Simulation summary

| crystal | space group | case | functional | result |
|---|---|---|---|---|
| Lu2ScAlO6 | C2/m | Ti substituting for Sc, 1 in 4 | r2SCAN | ΔE_sub 1.70 eV |
| B₂Hf₂Mn (101) surface | P4/mbm | film 8.7 angstroms in thickness | r2SCAN | total magnetic moment per atom 0.34 μB/atom |
| epsilon-CW₂ (11-20) surface | - | film 5.2 angstroms in thickness | PBEsol | specific surface energy 3.61 J/m2 |
| HfTe₆TiZr | P3m1 | Ta_Hf, 1 out of 4 | rVV10 | ΔE_sub 1.63 eV |